Calculated properties

SevenNet-0 (machine-learned potential) predicts that Mg8Si3GeO16 (Pm, no. 6) has a heat of formation of -2.73 eV atom⁻¹.